Calculated properties

a-InGaZnO (In:Ga:Zn = 1:4:1), O atom (bonded to 2 Ga and 1 Zn; to 2 Ga without the defect; 3.93 Å from the defect) at an O vacancy with one H 2.5 Å away (charge +1; as H on metal; the missing O was bonded to 3 Ga; the metals nearest to the vacant site are Ga at 1.8 Å, Ga at 2.2 Å, Ga at 2.3 Å, Zn at 2.8 Å and Ga at 3.1 Å) / HSE06 on r2SCAN geometries (remark: such values missed their lab check; a learned potential made the glass) / ¹⁷O C_Q: -4.87 MHz
amorphous Ga-Zn oxide (Ga:Zn = 1:1), O atom (bonded to 2 Ga and 2 Zn at 1.84 to 2.41 Å), defect-free, quenched sample 8 / HSE06 on r2SCAN geometries (remark: such values missed their lab check; a learned potential made the glass) / ¹⁷O C_Q: 4.70 MHz
amorphous In-Zn oxide (In:Zn = 1:2), O atom (bonded to 1 In and 3 Zn; 1.79 Å from the defect) at an O vacancy (charge +2; the missing O was bonded to 1 In and 3 Zn; nearest metals Zn at 1.6 Å, Zn at 2.2 Å, Zn at 2.2 Å, In at 3.2 Å and In at 3.3 Å) / LAK on r2SCAN geometries (remark: such values missed their lab check; a learned potential made the glass; includes a lasting rearrangement of the glass) / ¹⁷O C_Q: -2.64 MHz
a-InGaO (In:Ga = 2:1), O atom (bonded to 3 In at 2.10 to 2.19 Å), quenched sample no. 4, free of defects / r2SCAN meta-GGA (remark: such values missed their lab check; a learned potential made the glass) / ¹⁷O C_Q: 4.61 MHz / asymmetry parameter of the nuclear quadrupole interaction: 0.55
amorphous Ga-Zn oxide (Ga:Zn = 1:2), O atom (bonded to 1 Ga and 3 Zn; 3.03 Å from the defect) at an O vacancy with one H 4.0 Å away (charge -1; as H on metal; the missing O was bonded to 1 Ga and 2 Zn; the metals nearest to the vacant site are Zn at 1.4 Å, Zn at 1.7 Å, Ga at 2.1 Å, Ga at 3.1 Å and Zn at 3.2 Å) / HSE06 on r2SCAN geometries (remark: such values missed their lab check; a learned potential made the glass; metals trap two of the electrons, and in HSE06 such forms are almost never as stable as charge +1; the sign means little, as η is near 1) / ¹⁷O C_Q: 2.12 MHz
a-InZnO (In:Zn = 1:3), O atom (bonded to 2 In and 2 Zn; 3.85 Å from the defect) at an O vacancy holding two H (charge 0; as two H on metals; the missing O was bonded to 3 In and 1 Zn; nearest metals In at 1.7 Å, Zn at 2.3 Å, In at 2.4 Å, In at 2.7 Å and In at 3.6 Å) / r2SCAN meta-GGA (remark: such values missed their lab check; a learned potential made the glass; the sign means little, as η is near 1) / ¹⁷O C_Q: 1.61 MHz / asymmetry parameter of the nuclear quadrupole interaction: 0.96
a-InGaZnO (In:Ga:Zn = 3:1:1), O atom (bonded to 1 In and 2 Ga; 2.56 Å from the defect) at interstitial H (charge -1; as a hydroxyl; nearest metals Ga at 2.4 Å, Zn at 2.5 Å, In at 2.6 Å, In at 2.8 Å and In at 2.9 Å) / LAK on r2SCAN geometries (remark: such values missed their lab check; a learned potential made the glass; it may ionize in a larger cell; metals trap two of the electrons, and in HSE06 such forms are almost never as stable as charge +1; includes a lasting rearrangement of the glass) / ¹⁷O C_Q: 5.72 MHz
low-density a-InGaZnO$_4$ (ρ = 5.53 g/cm³), O atom (bonded to 1 In, 1 Ga and 2 Zn; 2.10 Å from the defect) at an O vacancy with one H 4.3 Å away (charge +1; as H on metal; the missing O was bonded to 3 Ga and 1 Zn; the metals nearest to the vacant site are Ga at 2.1 Å, Zn at 2.2 Å, Ga at 2.4 Å, Ga at 2.5 Å and Ga at 3.1 Å) / LAK on r2SCAN geometries (remark: such values missed their lab check; a learned potential made the glass; the structure isn't a minimum in HSE06) / ¹⁷O C_Q: -1.74 MHz
a-InZnO (In:Zn = 2:1), O atom (bonded to 3 In; to 3 In and 1 Zn without the defect; 2.62 Å from the defect) at an O vacancy (charge 0; the missing O was bonded to 4 In; nearest metals In at 1.4 Å, In at 2.0 Å, In at 2.4 Å, In at 2.8 Å and Zn at 3.7 Å) / r2SCAN meta-GGA (remark: such values missed their lab check; a learned potential made the glass) / ¹⁷O C_Q: 4.46 MHz / asymmetry parameter of the nuclear quadrupole interaction: 0.40
a-Ga$_2$O$_3$, O atom (bonded to 3 Ga at 1.82 to 2.09 Å) (the higher in coupling of 2 such), quenched sample no. 6, free of defects / HSE06 on r2SCAN geometries (remark: such values missed their lab check; a learned potential made the glass) / ¹⁷O C_Q: 5.79 MHz
a-InGaZnO (In:Ga:Zn = 3:2:1), O atom (bonded to 3 In at 2.11 to 2.20 Å), quenched sample no. 8, free of defects / r2SCAN meta-GGA (remark: such values missed their lab check; a learned potential made the glass) / ¹⁷O C_Q: 5.44 MHz / asymmetry parameter of the nuclear quadrupole interaction: 0.32
a-InGaO (In:Ga = 1:2), O atom (bonded to 3 Ga; 3.43 Å from the defect) at interstitial H (charge +1; as a hydroxyl; nearest metals Ga at 2.6 Å, Ga at 2.6 Å, Ga at 2.7 Å, Ga at 3.1 Å and In at 3.3 Å) / r2SCAN meta-GGA (remark: such values missed their lab check; a learned potential made the glass; includes a lasting rearrangement of the glass) / ¹⁷O C_Q: 5.98 MHz / asymmetry parameter of the nuclear quadrupole interaction: 0.42
a-InGaO (In:Ga = 1:5), O atom (of a hydroxyl; neighbours Ga at 1.87 Å (which has 4 O), Ga at 2.29 Å (5 O); H at 0.969 Å; 0.97 Å from the defect) at interstitial H (charge -1; as a hydroxyl; nearest metals Ga at 2.4 Å, Ga at 2.6 Å, Ga at 2.7 Å, Ga at 2.7 Å and Ga at 2.8 Å) / LAK on r2SCAN geometries (remark: such values missed their lab check; a learned potential made the glass; metals trap two of the electrons, and in HSE06 such forms are almost never as stable as charge +1; the sign means little, as η is near 1) / ¹⁷O C_Q: -6.59 MHz / asymmetry parameter of the nuclear quadrupole interaction: 0.98
amorphous In-Ga-Zn oxide (In:Ga:Zn = 10:1:1), O atom (bonded to 4 In at 2.17 to 2.40 Å), defect-free, quenched sample 7 / r2SCAN meta-GGA (remark: such values missed their lab check; a learned potential made the glass) / ¹⁷O C_Q: 1.59 MHz / asymmetry parameter of the nuclear quadrupole interaction: 0.58
amorphous Ga-Zn oxide (Ga:Zn = 5:1), O atom (bonded to 1 Ga and 2 Zn; 2.73 Å from the defect) at interstitial H (charge -1; as H on metal; nearest metals Ga at 1.6 Å, Zn at 2.0 Å, Ga at 3.1 Å, Zn at 3.1 Å and Zn at 3.2 Å) / HSE06 on r2SCAN geometries (remark: such values missed their lab check; a learned potential made the glass; usually not the lowest form at this charge; includes a lasting rearrangement of the glass) / ¹⁷O C_Q: 5.68 MHz
a-InGaO (In:Ga = 3:1), O atom (bonded to 3 In; to 4 In without the defect; 2.77 Å from the defect) at an O vacancy holding one H (charge +1; as H on metal; the missing O was bonded to 4 In; nearest metals In at 1.9 Å, In at 2.3 Å, In at 2.6 Å, In at 2.8 Å and In at 3.3 Å) / r2SCAN meta-GGA (remark: such values missed their lab check; a learned potential made the glass) / ¹⁷O C_Q: 4.34 MHz / asymmetry parameter of the nuclear quadrupole interaction: 0.42
a-InGaO (In:Ga = 1:1), O atom (bonded to 2 In and 1 Ga at 1.85 to 2.10 Å), quenched sample no. 7, free of defects / r2SCAN meta-GGA (remark: such values missed their lab check; a learned potential made the glass) / ¹⁷O C_Q: 4.06 MHz / asymmetry parameter of the nuclear quadrupole interaction: 0.20
a-InGaZnO (In:Ga:Zn = 1:2:1), O atom (bonded to 2 In, 1 Ga and 1 Zn; 2.89 Å from the defect) at an O vacancy (charge +2; the missing O was bonded to 1 In, 2 Ga and 1 Zn; nearest metals In at 2.2 Å, Ga at 2.3 Å, Ga at 2.3 Å, Zn at 2.4 Å and Ga at 3.2 Å) / r2SCAN meta-GGA (remark: such values missed their lab check; a learned potential made the glass; includes a lasting rearrangement of the glass) / ¹⁷O C_Q: 3.45 MHz / asymmetry parameter of the nuclear quadrupole interaction: 0.60
a-InGaZnO (In:Ga:Zn = 2:3:1), O atom (bonded to 2 In and 1 Ga at 1.86 to 2.20 Å), quenched sample no. 4, free of defects / HSE06 on r2SCAN geometries (remark: such values missed their lab check; a learned potential made the glass) / ¹⁷O C_Q: 5.34 MHz
a-GaZnO (Ga:Zn = 2:1), O atom (bonded to 2 Ga and 1 Zn at 1.80 to 2.13 Å), quenched sample no. 7, free of defects / r2SCAN meta-GGA (remark: such values missed their lab check; a learned potential made the glass) / ¹⁷O C_Q: 5.19 MHz / asymmetry parameter of the nuclear quadrupole interaction: 0.47
amorphous In-Zn oxide (In:Zn = 5:1), O atom (bonded to 3 In; 2.70 Å from the defect) at interstitial H (charge +1; as a hydroxyl; nearest metals In at 2.6 Å, In at 2.8 Å, In at 2.9 Å, In at 2.9 Å and In at 3.1 Å) / HSE06 on r2SCAN geometries (remark: such values missed their lab check; a learned potential made the glass) / ¹⁷O C_Q: 3.96 MHz
amorphous In-Ga-Zn oxide (In:Ga:Zn = 2:1:3), O atom (bonded to 2 In, 1 Ga and 1 Zn at 1.94 to 2.42 Å), defect-free, quenched sample 4 / r2SCAN meta-GGA (remark: such values missed their lab check; a learned potential made the glass) / ¹⁷O C_Q: 2.06 MHz / asymmetry parameter of the nuclear quadrupole interaction: 0.78
a-InGaZnO (In:Ga:Zn = 1:3:6), O atom (bonded to 4 Zn; 2.60 Å from the defect) at an O vacancy holding one H (charge -1; as H on metal; the missing O was bonded to 1 Ga and 3 Zn; nearest metals Zn at 1.5 Å, Ga at 1.7 Å, Zn at 2.0 Å, Zn at 2.3 Å and Ga at 3.5 Å) / LAK on r2SCAN geometries (remark: such values missed their lab check; a learned potential made the glass; metals trap two of the electrons, and in HSE06 such forms are almost never as stable as charge +1) / ¹⁷O C_Q: -2.23 MHz
a-InZnO (In:Zn = 1:1), O atom (bonded to 1 In and 3 Zn; 3.66 Å from the defect) at an O vacancy (charge 0; the missing O was bonded to 1 In and 3 Zn; nearest metals In at 1.9 Å, Zn at 2.0 Å, Zn at 2.3 Å, Zn at 2.4 Å and In at 2.9 Å) / r2SCAN meta-GGA (remark: such values missed their lab check; a learned potential made the glass; it may ionize in a larger cell) / ¹⁷O C_Q: 1.70 MHz / asymmetry parameter of the nuclear quadrupole interaction: 0.38